DFT results

Formula	System	Functional	Remark	Thermochemical threshold energy at 0 K [eV]
gas-phase ion-pair formation e⁻ + RhCp(cod) → RhCp⁻ + cod⁺ + e⁻	cod: 1,5-cyclooctadiene	ωB97M-V//ωB97X-D3(BJ)	not checked against measurements; the double hybrid and the other functionals disagree	11.41